DFT results

According to ωB97M-V//ωB97X-D3(BJ), the Zn⁺ + CF<sub>3</sub> dissociation channel of gaseous Zn(CF<sub>3</sub>)⁺ (remark: not checked against measurements) has a ΔE<sub>diss</sub>(0 K) of 1.97 eV.
According to ωB97M-V//ωB97X-D3(BJ), the gas-phase dissociation MoCp2Br⁺ → MoCpBr + Cp⁺ (remark: not checked against measurements; a ground state's spin is unsure) has a ΔE<sub>diss</sub>(0 K) of 5.69 eV.
At the ωB97M-V//ωB97X-D3(BJ) level, gas-phase elimination of an atomic oxygen anion from RuO(OH)<sub>2</sub>⁻ to leave Ru(OH)<sub>2</sub> (remark: not checked against measurements) shows a ΔE<sub>diss</sub>(0 K) of 5.15 eV.
According to ωB97M-V//ωB97X-D3(BJ), the gas-phase dissociation SeH(OiPr)⁺ → SeH + OiPr⁺ (rearranged) (remark: not checked against measurements; the ion is at best metastable) has a ΔE<sub>diss</sub>(0 K) of -0.68 eV.
At the ωB97M-V//ωB97X-D3(BJ) level, the gas-phase dissociation InMe2(O2CH)⁺ → InMe2⁺ + O2CH (remark: not checked against measurements) shows a ΔE<sub>diss</sub>(0 K) of 1.68 eV.
At the ωB97M-V//ωB97X-D3(BJ) level, the gas-phase dissociation WO2Et2⁺ (rearranged) → W(O)Et2⁺ (rearranged) + O (remark: not checked against measurements) shows a ΔE<sub>diss</sub>(0 K) of 4.51 eV.
At the ωB97M-V//ωB97X-D3(BJ) level, the gas-phase dissociation Ir(dmae)2⁻ → Ir(dmae) + dmae⁻ (dmae: 2-dimethylaminoethoxo) (remark: not checked against measurements; more diffuse functions might bind the anion more; the ion is at best metastable) shows a ΔE<sub>diss</sub>(0 K) of 3.95 eV.
According to ωB97M-V//ωB97X-D3(BJ), the gas-phase dissociation Rh(NMe2)2⁻ → Rh(NMe2)⁻ + NMe2 (remark: not checked against measurements; a ground state's spin is unsure; spin-contaminated) has a ΔE<sub>diss</sub>(0 K) of 2.95 eV.